corundum (Al2O3), Ca at the Al position adjacent to an interstitial H atom, charge +2, C1 symmetry, local vibrational mode: the 2nd highest of 2, a bend or wag of H across its bond to O by PBEsol at r2SCAN's lattice => mode frequency (harmonic) 1241 cm-1
gaseous YOBr, name: bromooxoyttrium by ωB97X-D3(BJ) => harmonic frequency ω_1 (of 3 modes, lowest first) 112 cm-1, harmonic frequency ω_2 (of 3 modes, lowest first) 263 cm-1, harmonic frequency ω_3 (of 3 modes, lowest first) 886 cm-1
unpassivated Si(100) reconstructed into asymmetric dimers with p(2×2) periodicity, band of the Si-N stretch of N bonded to two C and Si (mixed with the motion of the slab's own bonds; symmetric N-C stretch of CH3 bonded to N; one mode per cell) at the reacting site after the step SiMe3(NMe2) → SiMe3* + NMe2*, in-plane cell area of 1.2 nm² by PBEsol (remark: the product may have lower forms) => harmonic normal-mode frequency 655 cm-1
amorphous SiO2 surface with 4.1 OH groups per nm², band of the O-H stretch of weakly hydrogen-bonded OH bonded to Si (3 modes per cell) at the reacting site after the step O-H* + HfCl4 → O-HfCl3* + HCl, in-plane cell area of 1.5 nm² by PBEsol (remark: such values missed their lab check in r2SCAN+rVV10; one small patch, and a learned potential made the glass; the product may have lower forms) => mean harmonic wavenumber weighted by IR intensity 3560 cm-1
β-Si3N4(0001) surface terminated with 6.0 NH2 and 6.0 NH per nm², band of the Mo-N stretch of N bonded to Mo and Si (mixed with the twist of NH2 bonded to two Si; one mode per cell) at the reacting site before the step N-MoCl4* + NH3 → N-MoCl3(NH2)* + HCl (earlier: MoCl5 binds at N-H and loses Cl as HCl; one surface proton had also moved), in-plane cell area of 1.5 nm² by PBEsol (remark: such values missed their lab check in r2SCAN+rVV10) => harmonic normal-mode frequency 1055 cm-1
zinc-blende GaAs, As-on-Ga antisite defect adjacent to C at the As position, charge -1, C3v symmetry, local vibrational mode: the 2nd highest of 2 by RPBE at r2SCAN's lattice (remark: the cell may be too small) => vibrational wavenumber in the harmonic approximation using a cell with 64 sites and a single k point 447 cm-1
H-passivated Ge(100)-2×1 surface made up of H–Ge–Ge–H dimers, gain peak (mostly the rock of CH3 bonded to N; the highest in wavenumber of 3 such) in the infrared difference spectrum (after less before, reacting groups only, field normal to the surface, 20 cm-1 line width) of the step Ge-H* + Hf(NMe2)4 → Ge-Hf(NMe2)3* + HNMe2, in-plane cell area of 1.3 nm² by r2SCAN+rVV10 (remark: the product may have lower forms) => harmonic normal-mode frequency 1287 cm-1
amorphous HfO2 with 6.7 × 10¹⁴ F atoms/cm², band of the skeletal bend at Hf bonded to five F and O (mixed with the skeletal bend at Hf bonded to two F and four O; 2 modes per cell), in-plane cell area of 1.2 nm² by PBEsol (remark: such values missed their lab check in r2SCAN+rVV10; one small patch, and a learned potential made the glass; less sure, as it couples to atoms that were held) => mean harmonic wavenumber weighted by IR intensity 487 cm-1
4H-SiC (space group P63mc), interstitial C, 4H polytype, charge 0, Cs symmetry, local vibrational mode: the highest of 4, mainly a stretch of C-C by HSE06 at r2SCAN's lattice (remark: the ground state's spin is unsure) => mode frequency (harmonic) 1494 cm-1
InGaZnO4 (space group #10), interstitial F atom, Ga and Zn ordered in rows, charge -1, Cs symmetry, local vibrational mode: the 3rd highest of 3, mostly of atoms other than the defect's F by PBEsol at r2SCAN's lattice (remark: its lab check passed, but had no case like this; may lie within the host's longitudinal optical band) => mode frequency (harmonic) 699 cm-1
bare Ru(0001) surface, band of the in-plane vibration of H bonded to three Ru (the higher in wavenumber of 2 such; one mode per cell) at the reacting site after the step EtSH → SEt* + H* (EtSH dissociates at a bond to H), in-plane cell area of 1.0 nm² by rev-vdW-DF2 (remark: such values missed their lab check in r2SCAN+rVV10; the product may have lower forms) => harmonic normal-mode frequency 791 cm-1
wurtzite AlN (space group #186), Al vacancy adjacent to an interstitial H atom, charge -2, Cs symmetry, local vibrational mode: the highest of 3, mainly a stretch of N-H by r2SCAN => mode frequency (harmonic) 3226 cm-1, wavenumber ν̃ in the harmonic approximation for ²H on the defect's H site 2356 cm-1, ν̃_harm (¹⁴N → ¹⁵N at an N 1.03 Å from the defect H) 3219 cm-1
ordered Hf0.5Zr0.5O2 (space group #7), La at the Hf position adjacent to an interstitial H atom, polar orthorhombic phase, Hf and Zr in alternate (001) planes, charge 0, C1 symmetry, local vibrational mode: the 2nd highest of 2, a bend or wag of H across its bond to O by PBEsol at r2SCAN's lattice => mode frequency (harmonic) 921 cm-1
gaseous Sr(OH), name: hydroxostrontium by ωB97X-D3(BJ) => harmonic frequency ω_1 (of 4 modes, lowest first) 383 cm-1, harmonic frequency ω_2 (of 4 modes, lowest first) 390 cm-1, harmonic frequency ω_3 (of 4 modes, lowest first) 537 cm-1, harmonic frequency ω_4 (of 4 modes, lowest first) 3989 cm-1
Si0.5Ge0.5(100)-(2×1):H (one H bonded to each dimer atom), band of the Hf-Si stretch of Si bonded to three Ge and Hf (mixed with the motion of the slab's own bonds; Hf-Cl stretch of Cl bonded to Hf; one mode per cell) at the reacting site after the step Si-H* + HfCl4 → Si-HfCl3* + HCl, in-plane cell area of 1.2 nm² by rev-vdW-DF2 (remark: one random arrangement of the alloy; the product may have lower forms; less sure, as it couples to atoms that were held) => harmonic normal-mode frequency 375 cm-1
HfSiO4 (space group #141), O vacancy adjacent to an interstitial H atom, charge +1, Cs symmetry, local vibrational mode: the 2nd highest of 2, a bend or wag of H across its bond to Si, in a phonon gap by HSE06 at r2SCAN's lattice (remark: its lab check passed, but had no case like this; the H fills the vacancy) => mode frequency (harmonic) 780 cm-1
wurtzite GaN (space group #186), interstitial F atom adjacent to an interstitial H atom, charge 0, Cs symmetry, local vibrational mode: the 2nd highest of 8, a bend or wag of H across its bond to N by r2SCAN => mode frequency (harmonic) 1030 cm-1, ν̃_harm (¹⁴N → ¹⁵N at an N 1.01 Å from the defect H) 1029 cm-1